gas-phase protolysis Co(EtCp)2 + HCl → Co(EtCp)Cl + EtCpH, EtCpH: 1-ethylcyclopentadiene / transition-state theory with Eckart tunneling on ωB97M-V//ωB97X-D3(BJ) (remark: this method missed its lab check on rates; part of the path wasn't followed, so the barrier may be higher; needs a change of spin, so may be far slower) / log10 of the rate constant in cm³ molecule⁻¹ s⁻¹ (100 °C, quartet path, high-pressure limit) -20.3 / log10 of the rate constant in cm³ molecule⁻¹ s⁻¹ (200 °C, quartet path, high-pressure limit) -18.7 / log10 of the rate constant in cm³ molecule⁻¹ s⁻¹ (300 °C, quartet path, high-pressure limit) -17.6 / log10 of the rate constant in cm³ molecule⁻¹ s⁻¹ (400 °C, quartet path, high-pressure limit) -16.8
gas-phase protolysis SiH(N(CH3)2)3 + HBr → SiBr(N(CH3)2)3 + H2 / transition-state theory with Eckart tunneling on PW6B95-D3(BJ)//ωB97X-D3(BJ) (remark: the same calculation in ωB97M-V missed its lab check on rates) / log10 of the rate constant in cm³ molecule⁻¹ s⁻¹ (100 °C, high-pressure limit) -25.9 / log10 of the rate constant in cm³ molecule⁻¹ s⁻¹ (200 °C, high-pressure limit) -23.2 / log10 of the rate constant in cm³ molecule⁻¹ s⁻¹ (300 °C, high-pressure limit) -21.4 / log10 of the rate constant in cm³ molecule⁻¹ s⁻¹ (400 °C, high-pressure limit) -20.1
gas-phase protolysis Pt(CH3)2Cp(OH) + H2O → Pt(CH3)Cp(OH)2 + CH4 / transition-state theory with Eckart tunneling on ωB97M-V//ωB97X-D3(BJ) (remark: this method missed its lab check on rates; part of the path wasn't followed, so the barrier may be higher) / log10 of the rate constant in cm³ molecule⁻¹ s⁻¹ (100 °C, high-pressure limit) -38.5 / log10 of the rate constant in cm³ molecule⁻¹ s⁻¹ (200 °C, high-pressure limit) -33.3 / log10 of the rate constant in cm³ molecule⁻¹ s⁻¹ (300 °C, high-pressure limit) -29.9 / log10 of the rate constant in cm³ molecule⁻¹ s⁻¹ (400 °C, high-pressure limit) -27.5
gas-phase conversion of the N,N'-dimethylacetamidinate complex Rh(Me-amd)(CO)2 to RhH(Me-amd)(GeH3)(CO)2 by oxidative addition of GeH4, Me-amd: N,N'-dimethylacetamidinate / transition-state theory with Eckart tunneling on r2SCAN-D4//ωB97X-D3(BJ) (remark: the same calculation in ωB97M-V missed its lab check on rates; may be far slower at low pressure) / log10 of the rate constant in cm³ molecule⁻¹ s⁻¹ (100 °C, high-pressure limit) -18.8 / log10 of the rate constant in cm³ molecule⁻¹ s⁻¹ (200 °C, high-pressure limit) -17.7 / log10 of the rate constant in cm³ molecule⁻¹ s⁻¹ (300 °C, high-pressure limit) -17.0 / log10 of the rate constant in cm³ molecule⁻¹ s⁻¹ (400 °C, high-pressure limit) -16.4
gas-phase ligand exchange SiH2I2 + SiH2I2 → SiHI3 + SiH3I / transition-state theory with Eckart tunneling on r2SCAN-D4//ωB97X-D3(BJ) (remark: not checked against measurements) / log10 of the rate constant in cm³ molecule⁻¹ s⁻¹ (100 °C, high-pressure limit) -37.3 / log10 of the rate constant in cm³ molecule⁻¹ s⁻¹ (200 °C, high-pressure limit) -32.6 / log10 of the rate constant in cm³ molecule⁻¹ s⁻¹ (300 °C, high-pressure limit) -29.6 / log10 of the rate constant in cm³ molecule⁻¹ s⁻¹ (400 °C, high-pressure limit) -27.4
gas-phase H2S activation by RhCl(CO)2 through oxidative addition to yield RhH(SH)Cl(CO)2 / transition-state theory with Eckart tunneling on CCSD(T)//ωB97X-D3(BJ) (remark: the same calculation in ωB97M-V missed its lab check on rates; overstated, as the saddle lies below the reactants; may be far slower at low pressure; its basis overbinds saddles with such heavy atoms, so the barrier is probably too low) / log10 of the rate constant in cm³ molecule⁻¹ s⁻¹ (100 °C, high-pressure limit) -9.8 / log10 of the rate constant in cm³ molecule⁻¹ s⁻¹ (200 °C, high-pressure limit) -10.5 / log10 of the rate constant in cm³ molecule⁻¹ s⁻¹ (300 °C, high-pressure limit) -11.0 / log10 of the rate constant in cm³ molecule⁻¹ s⁻¹ (400 °C, high-pressure limit) -11.4
gas-phase conversion of Sn(CH3)4 to Sn(CH3)3I via protonolysis by HI with release of CH4 / transition-state theory with Eckart tunneling on CCSD(T)//ωB97X-D3(BJ) (remark: the same calculation in ωB97M-V missed its lab check on rates; its basis overbinds saddles with such heavy atoms, so the barrier is probably too low) / log10 of the rate constant in cm³ molecule⁻¹ s⁻¹ (100 °C, high-pressure limit) -24.4 / log10 of the rate constant in cm³ molecule⁻¹ s⁻¹ (200 °C, high-pressure limit) -22.0 / log10 of the rate constant in cm³ molecule⁻¹ s⁻¹ (300 °C, high-pressure limit) -20.4 / log10 of the rate constant in cm³ molecule⁻¹ s⁻¹ (400 °C, high-pressure limit) -19.2
the gas-phase protolysis RhCl3 + CH3C(O)OH → Rh(CH3C(O)O)Cl2 + HCl / transition-state theory with Eckart tunneling on PW6B95-D3(BJ)//ωB97X-D3(BJ) (remark: the same calculation in ωB97M-V missed its lab check on rates; a ground state's spin is unsure; needs a change of spin, so may be far slower; overstated, as the saddle lies below the reactants) / log10 of the rate constant in cm³ molecule⁻¹ s⁻¹ (100 °C, singlet path, high-pressure limit) -11.8 / log10 of the rate constant in cm³ molecule⁻¹ s⁻¹ (200 °C, singlet path, high-pressure limit) -12.5 / log10 of the rate constant in cm³ molecule⁻¹ s⁻¹ (300 °C, singlet path, high-pressure limit) -12.9 / log10 of the rate constant in cm³ molecule⁻¹ s⁻¹ (400 °C, singlet path, high-pressure limit) -13.1
gas-phase reaction of Sn(CH3)4 with CH3C(O)OH to form Sn(CH3C(O)O)(CH3)3 by proton transfer and CH4 elimination / transition-state theory with Eckart tunneling on PW6B95-D3(BJ)//ωB97X-D3(BJ) (remark: the same calculation in ωB97M-V missed its lab check on rates) / log10 of the rate constant in cm³ molecule⁻¹ s⁻¹ (100 °C, high-pressure limit) -28.7 / log10 of the rate constant in cm³ molecule⁻¹ s⁻¹ (200 °C, high-pressure limit) -25.7 / log10 of the rate constant in cm³ molecule⁻¹ s⁻¹ (300 °C, high-pressure limit) -23.7 / log10 of the rate constant in cm³ molecule⁻¹ s⁻¹ (400 °C, high-pressure limit) -22.3
gas-phase conversion of SiH2FN(CH3)2 to SiHF2N(CH3)2 via protonolysis by HF with release of H2 / transition-state theory with Eckart tunneling on CCSD(T)//ωB97X-D3(BJ) (remark: the same calculation in ωB97M-V missed its lab check on rates) / log10 of the rate constant in cm³ molecule⁻¹ s⁻¹ (100 °C, high-pressure limit) -29.0 / log10 of the rate constant in cm³ molecule⁻¹ s⁻¹ (200 °C, high-pressure limit) -25.7 / log10 of the rate constant in cm³ molecule⁻¹ s⁻¹ (300 °C, high-pressure limit) -23.5 / log10 of the rate constant in cm³ molecule⁻¹ s⁻¹ (400 °C, high-pressure limit) -21.9
SiHCl3 silylation of the tantalum precursor Ta((CH3)3CN)(N(CH3)2)3 in the gas phase, forming Ta((CH3)3CN)(N(CH3)2)2(SiCl3) and releasing HN(CH3)2 / transition-state theory with Eckart tunneling on r2SCAN-D4//ωB97X-D3(BJ) (remark: not checked against measurements; one step's saddle wasn't found in DFT) / log10 of the rate constant in cm³ molecule⁻¹ s⁻¹ (100 °C, high-pressure limit) -21.0 / log10 of the rate constant in cm³ molecule⁻¹ s⁻¹ (200 °C, high-pressure limit) -19.7 / log10 of the rate constant in cm³ molecule⁻¹ s⁻¹ (300 °C, high-pressure limit) -18.9 / log10 of the rate constant in cm³ molecule⁻¹ s⁻¹ (400 °C, high-pressure limit) -18.3
gas-phase conversion of SiF(NH2)3 to Si(NH2)4 via protonolysis by NH3 with release of HF / transition-state theory with Eckart tunneling on ωB97M-V//ωB97X-D3(BJ) (remark: this method missed its lab check on rates; part of the path wasn't followed, so the barrier may be higher) / log10 of the rate constant in cm³ molecule⁻¹ s⁻¹ (100 °C, high-pressure limit) -28.1 / log10 of the rate constant in cm³ molecule⁻¹ s⁻¹ (200 °C, high-pressure limit) -25.2 / log10 of the rate constant in cm³ molecule⁻¹ s⁻¹ (300 °C, high-pressure limit) -23.3 / log10 of the rate constant in cm³ molecule⁻¹ s⁻¹ (400 °C, high-pressure limit) -21.9
gas-phase conversion of GaFI2 to GaI3 via protonolysis by HI with release of HF / transition-state theory with Eckart tunneling on ωB97M-V//ωB97X-D3(BJ) (remark: this method missed its lab check on rates; overstated, as the saddle lies below the reactants) / log10 of the rate constant in cm³ molecule⁻¹ s⁻¹ (100 °C, high-pressure limit) -12.9 / log10 of the rate constant in cm³ molecule⁻¹ s⁻¹ (200 °C, high-pressure limit) -13.1 / log10 of the rate constant in cm³ molecule⁻¹ s⁻¹ (300 °C, high-pressure limit) -13.2 / log10 of the rate constant in cm³ molecule⁻¹ s⁻¹ (400 °C, high-pressure limit) -13.2
gas-phase ligand-exchange reaction Rh(CH2CHCH2)(CO)2 + GeH4 → RhH(CO)2 + GeH3CH2CHCH2 / transition-state theory with Eckart tunneling on PBE0-D3(BJ)//ωB97X-D3(BJ) (remark: not checked against measurements) / log10 of the rate constant in cm³ molecule⁻¹ s⁻¹ (100 °C, high-pressure limit) -24.2 / log10 of the rate constant in cm³ molecule⁻¹ s⁻¹ (200 °C, high-pressure limit) -20.9 / log10 of the rate constant in cm³ molecule⁻¹ s⁻¹ (300 °C, high-pressure limit) -19.5 / log10 of the rate constant in cm³ molecule⁻¹ s⁻¹ (400 °C, high-pressure limit) -18.6
the gas-phase protolysis SiHClF2 + HF → SiHF3 + HCl / transition-state theory with Eckart tunneling on r2SCAN-D4//ωB97X-D3(BJ) (remark: the same calculation in ωB97M-V missed its lab check on rates) / log10 of the rate constant in cm³ molecule⁻¹ s⁻¹ (100 °C, high-pressure limit) -25.3 / log10 of the rate constant in cm³ molecule⁻¹ s⁻¹ (200 °C, high-pressure limit) -22.7 / log10 of the rate constant in cm³ molecule⁻¹ s⁻¹ (300 °C, high-pressure limit) -21.0 / log10 of the rate constant in cm³ molecule⁻¹ s⁻¹ (400 °C, high-pressure limit) -19.8
the gas-phase abstraction W((CH3)3CN)2(N(CH3)2)2 + OH → W(CH3C(CH2)(CH3)N)((CH3)3CN)(N(CH3)2)2 + H2O / transition-state theory with Eckart tunneling on PW6B95-D3(BJ)//ωB97X-D3(BJ) (remark: not checked against measurements; overstated, as the saddle lies below the reactants) / log10 of the rate constant in cm³ molecule⁻¹ s⁻¹ (100 °C, high-pressure limit) -11.1 / log10 of the rate constant in cm³ molecule⁻¹ s⁻¹ (200 °C, high-pressure limit) -11.6 / log10 of the rate constant in cm³ molecule⁻¹ s⁻¹ (300 °C, high-pressure limit) -11.9 / log10 of the rate constant in cm³ molecule⁻¹ s⁻¹ (400 °C, high-pressure limit) -12.0
gas-phase abstraction Ti(N(CH3)2)2Cl2 + SiH3 → Ti(N(CH3)2)2Cl + SiH3Cl / transition-state theory with Eckart tunneling on PW6B95-D3(BJ)//ωB97X-D3(BJ) (remark: not checked against measurements; overstated, as the saddle lies below the reactants) / log10 of the rate constant in cm³ molecule⁻¹ s⁻¹ (100 °C, high-pressure limit) -14.0 / log10 of the rate constant in cm³ molecule⁻¹ s⁻¹ (200 °C, high-pressure limit) -14.1 / log10 of the rate constant in cm³ molecule⁻¹ s⁻¹ (300 °C, high-pressure limit) -14.2 / log10 of the rate constant in cm³ molecule⁻¹ s⁻¹ (400 °C, high-pressure limit) -14.2
gas-phase conversion of TiCl4 to Ti(CH3S)Cl3 via protonolysis by CH3SH with release of HCl / transition-state theory with Eckart tunneling on ωB97M-V//ωB97X-D3(BJ) (remark: this method missed its lab check on rates) / log10 of the rate constant in cm³ molecule⁻¹ s⁻¹ (100 °C, high-pressure limit) -25.1 / log10 of the rate constant in cm³ molecule⁻¹ s⁻¹ (200 °C, high-pressure limit) -22.7 / log10 of the rate constant in cm³ molecule⁻¹ s⁻¹ (300 °C, high-pressure limit) -21.1 / log10 of the rate constant in cm³ molecule⁻¹ s⁻¹ (400 °C, high-pressure limit) -19.9
gas-phase ligand exchange PtH2(CH3)Cp + BH3 → PtH3Cp + BH2CH3 / transition-state theory with Eckart tunneling on ωB97M-V//ωB97X-D3(BJ) (remark: not checked against measurements; a lower saddle may exist; part of the path wasn't followed, so the barrier may be higher) / log10 of the rate constant in cm³ molecule⁻¹ s⁻¹ (100 °C, high-pressure limit) -23.0 / log10 of the rate constant in cm³ molecule⁻¹ s⁻¹ (200 °C, high-pressure limit) -20.9 / log10 of the rate constant in cm³ molecule⁻¹ s⁻¹ (300 °C, high-pressure limit) -19.5 / log10 of the rate constant in cm³ molecule⁻¹ s⁻¹ (400 °C, high-pressure limit) -18.5
bimolecular metathesis of gaseous SiH(CH3)2(N(CH3)2) and SiH4 to gaseous SiH2(CH3)(N(CH3)2) and SiH3CH3 / transition-state theory with Eckart tunneling on PW6B95-D3(BJ)//ωB97X-D3(BJ) (remark: not checked against measurements) / log10 of the rate constant in cm³ molecule⁻¹ s⁻¹ (100 °C, high-pressure limit) -49.2 / log10 of the rate constant in cm³ molecule⁻¹ s⁻¹ (200 °C, high-pressure limit) -41.9 / log10 of the rate constant in cm³ molecule⁻¹ s⁻¹ (300 °C, high-pressure limit) -37.1 / log10 of the rate constant in cm³ molecule⁻¹ s⁻¹ (400 °C, high-pressure limit) -33.7
the gas-phase oxidative addition NbCp(CO)3 + SiH2Cl2 → NbH(SiHCl2)Cp(CO)3 / transition-state theory with Eckart tunneling on r2SCAN-D4//ωB97X-D3(BJ) (remark: the same calculation in ωB97M-V missed its lab check on rates; in ωB97M-V at 300 °C it's limited by collisions, so only an upper bound; overstated, as the saddle lies below the reactants; may be far slower at low pressure) / log10 of the rate constant in cm³ molecule⁻¹ s⁻¹ (100 °C, high-pressure limit) -9.6 / log10 of the rate constant in cm³ molecule⁻¹ s⁻¹ (200 °C, high-pressure limit) -9.5 / log10 of the rate constant in cm³ molecule⁻¹ s⁻¹ (300 °C, high-pressure limit) -9.5 / log10 of the rate constant in cm³ molecule⁻¹ s⁻¹ (400 °C, high-pressure limit) -9.5
the gas-phase protolysis W(CH3)5F + HF → W(CH3)4F2 + CH4 / transition-state theory with Eckart tunneling on PW6B95-D3(BJ)//ωB97X-D3(BJ) (remark: the same calculation in ωB97M-V missed its lab check on rates) / log10 of the rate constant in cm³ molecule⁻¹ s⁻¹ (100 °C, high-pressure limit) -16.8 / log10 of the rate constant in cm³ molecule⁻¹ s⁻¹ (200 °C, high-pressure limit) -16.3 / log10 of the rate constant in cm³ molecule⁻¹ s⁻¹ (300 °C, high-pressure limit) -15.9 / log10 of the rate constant in cm³ molecule⁻¹ s⁻¹ (400 °C, high-pressure limit) -15.6
the gas-phase silylation VOCl3 + SiHCl3 → VO(SiCl3)Cl2 + HCl / transition-state theory with Eckart tunneling on r2SCAN-D4//ωB97X-D3(BJ) (remark: not checked against measurements) / log10 of the rate constant in cm³ molecule⁻¹ s⁻¹ (100 °C, high-pressure limit) -37.9 / log10 of the rate constant in cm³ molecule⁻¹ s⁻¹ (200 °C, high-pressure limit) -32.9 / log10 of the rate constant in cm³ molecule⁻¹ s⁻¹ (300 °C, high-pressure limit) -29.7 / log10 of the rate constant in cm³ molecule⁻¹ s⁻¹ (400 °C, high-pressure limit) -27.4
gas-phase abstraction pathway from IrH(CO)4 + O to Ir(CO)4 + OH / transition-state theory with Eckart tunneling on PW6B95-D3(BJ)//ωB97X-D3(BJ) (remark: not checked against measurements; overstated, as the saddle lies below the reactants; strong spin-orbit coupling is left out) / log10 of the rate constant in cm³ molecule⁻¹ s⁻¹ (100 °C, high-pressure limit) -10.6 / log10 of the rate constant in cm³ molecule⁻¹ s⁻¹ (200 °C, high-pressure limit) -10.8 / log10 of the rate constant in cm³ molecule⁻¹ s⁻¹ (300 °C, high-pressure limit) -10.9 / log10 of the rate constant in cm³ molecule⁻¹ s⁻¹ (400 °C, high-pressure limit) -11.0
gas-phase ligand-exchange reaction SiHCl(CH3)2 + BH3 → SiH2ClCH3 + BH2CH3 / transition-state theory with Eckart tunneling on PW6B95-D3(BJ)//ωB97X-D3(BJ) (remark: not checked against measurements) / log10 of the rate constant in cm³ molecule⁻¹ s⁻¹ (100 °C, high-pressure limit) -20.2 / log10 of the rate constant in cm³ molecule⁻¹ s⁻¹ (200 °C, high-pressure limit) -18.9 / log10 of the rate constant in cm³ molecule⁻¹ s⁻¹ (300 °C, high-pressure limit) -18.1 / log10 of the rate constant in cm³ molecule⁻¹ s⁻¹ (400 °C, high-pressure limit) -17.5
gas-phase abstraction from HfI4 by GeH3 to form HfI3 and GeH3I / transition-state theory with Eckart tunneling on PBE0-D3(BJ)//ωB97X-D3(BJ) (remark: not checked against measurements; part of the path wasn't followed, so the barrier may be higher; strong spin-orbit coupling is left out) / log10 of the rate constant in cm³ molecule⁻¹ s⁻¹ (100 °C, high-pressure limit) -19.6 / log10 of the rate constant in cm³ molecule⁻¹ s⁻¹ (200 °C, high-pressure limit) -18.4 / log10 of the rate constant in cm³ molecule⁻¹ s⁻¹ (300 °C, high-pressure limit) -17.5 / log10 of the rate constant in cm³ molecule⁻¹ s⁻¹ (400 °C, high-pressure limit) -16.9
gas-phase ligand-exchange reaction SiH3OCH3 + BH3 → SiH4 + BH2OCH3 / transition-state theory with Eckart tunneling on r2SCAN-D4//ωB97X-D3(BJ) (remark: not checked against measurements; overstated, as the saddle lies below the reactants) / log10 of the rate constant in cm³ molecule⁻¹ s⁻¹ (100 °C, high-pressure limit) -11.9 / log10 of the rate constant in cm³ molecule⁻¹ s⁻¹ (200 °C, high-pressure limit) -12.3 / log10 of the rate constant in cm³ molecule⁻¹ s⁻¹ (300 °C, high-pressure limit) -12.5 / log10 of the rate constant in cm³ molecule⁻¹ s⁻¹ (400 °C, high-pressure limit) -12.7
the gas-phase protolysis TaH(NH2)2Cp2 + NH3 → Ta(NH2)3Cp2 + H2 / transition-state theory with Eckart tunneling on PBE0-D3(BJ)//ωB97X-D3(BJ) (remark: the same calculation in ωB97M-V missed its lab check on rates) / log10 of the rate constant in cm³ molecule⁻¹ s⁻¹ (100 °C, high-pressure limit) -25.6 / log10 of the rate constant in cm³ molecule⁻¹ s⁻¹ (200 °C, high-pressure limit) -23.0 / log10 of the rate constant in cm³ molecule⁻¹ s⁻¹ (300 °C, high-pressure limit) -21.3 / log10 of the rate constant in cm³ molecule⁻¹ s⁻¹ (400 °C, high-pressure limit) -20.1
the gas-phase ligand exchange TiI4 + GeH4 → TiHI3 + GeH3I / transition-state theory with Eckart tunneling on r2SCAN-D4//ωB97X-D3(BJ) (remark: not checked against measurements) / log10 of the rate constant in cm³ molecule⁻¹ s⁻¹ (100 °C, high-pressure limit) -30.6 / log10 of the rate constant in cm³ molecule⁻¹ s⁻¹ (200 °C, high-pressure limit) -26.8 / log10 of the rate constant in cm³ molecule⁻¹ s⁻¹ (300 °C, high-pressure limit) -24.2 / log10 of the rate constant in cm³ molecule⁻¹ s⁻¹ (400 °C, high-pressure limit) -22.4
the gas-phase ligand exchange Ru(CH3)Cp(CO)2 + AlCl3 → RuCpCl(CO)2 + Al(CH3)Cl2 / transition-state theory with Eckart tunneling on PW6B95-D3(BJ)//ωB97X-D3(BJ) (remark: not checked against measurements) / log10 of the rate constant in cm³ molecule⁻¹ s⁻¹ (100 °C, high-pressure limit) -18.9 / log10 of the rate constant in cm³ molecule⁻¹ s⁻¹ (200 °C, high-pressure limit) -18.2 / log10 of the rate constant in cm³ molecule⁻¹ s⁻¹ (300 °C, high-pressure limit) -17.6 / log10 of the rate constant in cm³ molecule⁻¹ s⁻¹ (400 °C, high-pressure limit) -17.2
the gas-phase protolysis MoF5 + CH3CH(CH3)OH → Mo(CH3CH(CH3)O)F4 + HF / transition-state theory with Eckart tunneling on PW6B95-D3(BJ)//ωB97X-D3(BJ) (remark: the same calculation in ωB97M-V missed its lab check on rates; overstated, as the saddle lies below the reactants) / log10 of the rate constant in cm³ molecule⁻¹ s⁻¹ (100 °C, high-pressure limit) -12.4 / log10 of the rate constant in cm³ molecule⁻¹ s⁻¹ (200 °C, high-pressure limit) -13.1 / log10 of the rate constant in cm³ molecule⁻¹ s⁻¹ (300 °C, high-pressure limit) -13.5 / log10 of the rate constant in cm³ molecule⁻¹ s⁻¹ (400 °C, high-pressure limit) -13.8
the gas-phase ligand exchange Ti(N(CH3)2)3Cp + AlH3 → TiH(N(CH3)2)3 + AlH2Cp / transition-state theory with Eckart tunneling on ωB97M-V//ωB97X-D3(BJ) (remark: not checked against measurements) / log10 of the rate constant in cm³ molecule⁻¹ s⁻¹ (100 °C, high-pressure limit) -16.6 / log10 of the rate constant in cm³ molecule⁻¹ s⁻¹ (200 °C, high-pressure limit) -16.1 / log10 of the rate constant in cm³ molecule⁻¹ s⁻¹ (300 °C, high-pressure limit) -15.8 / log10 of the rate constant in cm³ molecule⁻¹ s⁻¹ (400 °C, high-pressure limit) -15.5